Computed values

- wurtzite AlN [P63mc], Co on Al's site, neutral, 4 unpaired electrons: r2SCAN + T-matrix (remark: not checked against measurements; leaves out scattering by the defect's spin or reorientation) first (lowest) phonon-scattering resonance frequency, from phase shifts, whether sharp or broad 4.8 THz
- the third transition state in the aqueous cleavage of the Si-O bond of Si(OH)3-OSiH3 (a cluster model of SiO2) by H3PO4, 2 further explicit waters, etchant at 1 mol/L, associative path; at this point: Si-O breaks: ωB97M-V/SMD//B3LYP-D4 Si(central)–O(leaving) Wiberg index 0.21, central Si atomic charge (IAO) 1.90 e, partial charge on the leaving oxygen from intrinsic atomic orbital analysis -0.87 e